Computed values

[DFT-HSE06] diamond cubic silicon, Fe substitutional, most stable configuration of each charge state (remark: a charge isn't stable at this strain): change in defect formation energy at +2% biaxial strain in the (001) plane, most favorable orientation, charge state +1, Fermi level at the VBM = 18 meV